Simulation summary

Au–MgS–InP(110) heterostructure with 2 atomic planes of MgS by PBEsol line-up and work functions (HSE06 valence edge cancels) → FLP factor S 0.43